We ran PBEsol+D3 on trigonal RbLiZnO$_{2}$ [P3m1, trigonal] (lattice fixed to that of KLiZnO$_{2}$) and found that its calculated band gap is 2.2 eV.
When monoclinic AgBrCl [P2$_{1}$/m, monoclinic] (uniaxially strained by +2% along [010], zero transverse strain) is calculated with GFN1-xTB (tight binding) (remark: doubtful: it relaxed to a cell whose proportions differ from the given one's by over 8%), the density of states within about 0.2 eV of the Fermi level is 0.843 states/eV per atom, the energy relative to the unstrained cell is 2.721 meV/atom and the uniaxial stress, positive in tension is 1.157 GPa.
We ran MACE-MPA-0 (machine-learned potential) on trigonal BaZnBiH [P3m1, trigonal] and found that its lowest optical phonon at the zone centre (negative if imaginary) is 77.62 cm⁻¹.
When KNaZnTe2 [I-4m2] is calculated with PBEsol, the elastic constant C13 is 10.50 GPa, the elastic constant C33 is 35.52 GPa, the elastic constant C44 is 3.93 GPa, the Poisson's ratio (Hill average) is 0.329, the longitudinal speed of sound in a polycrystal is 2.740 km/s and the transverse speed of sound in a polycrystal is 1.383 km/s.
When Ba2IrZnN [P4/mmm] (-1% uniaxial strain along [110]) is calculated with HSE06, the volume is 25 Å³ per atom.
When tetragonal CaZn$_{4}$S$_{5}$ [I-4m2, tetragonal] is calculated with PET-OMAD-S (machine-learned potential) (remark: without LO-TO splitting), the highest zone-center phonon is 375 cm⁻¹.
We ran RS-DDH on tetragonal MgGa$_{2}$GeN$_{4}$ [I-42m, tetragonal] and found that its calculated band gap is 3.7 eV.
When ZnWF6 [P312] is calculated with PBEsol, the volume is 13 Å³ per atom.